First-principles data

compound; system; functional; remark; log10 of the surface-defect hopping diffusivity in cm²/s at 300 °C, parallel to [010]
the Pd adatom on Si-terminated MnP-type PdSi(001); ideal cut, lowest-energy termination; r²SCAN + transition-state theory with r²SCAN vibrations; "this method missed its lab check on pure metals' adatoms; its lowest form is 2 × Si vacancy plus 2 × Si adatom plus Pd adatom; a lower path may exist; a lower form of the defect may exist; may depend on the cell's size; this ideal face wouldn't be stable in equilibrium"; -12.5